First-principles data

formula, system, functional, remark, Ga 2p core-level binding energy shift relative to the Ga average in the defect-free film [eV]
amorphous InGaZnO4 of low density (5.24 g/cm³), "Ga atom (neighbours O at 1.82, 1.86 and 1.94 Å; H at 1.62 Å; nearest metal Ga at 2.94 Å; 1.62 Å from the defect) at interstitial H (charge -1; as H on metal; nearest metals Ga at 1.6 Å, Zn at 1.8 Å, Ga at 3.0 Å, Zn at 3.2 Å and Ga at 3.3 Å)", r2SCAN ΔSCF, "not checked against measurements; a learned potential made the glass; usually not the lowest form at this charge; without the cell's charged background, about 0.2 eV higher per unit of positive charge", -0.01
amorphous Ga2O3, "Ga atom (neighbours O at 1.83, 1.87 and 1.91 Å; H at 1.54 Å; nearest metal Ga at 3.10 Å; 1.54 Å from the defect) at interstitial H (charge -1; as H on metal; nearest metals Ga at 1.5 Å, Ga at 1.9 Å, Ga at 2.9 Å, Ga at 3.2 Å and Ga at 3.3 Å)", HSE06 ΔSCF on r2SCAN geometries, "not checked against measurements; a learned potential made the glass; usually not the lowest form at this charge; without the cell's charged background, about 0.2 eV higher per unit of positive charge", -0.17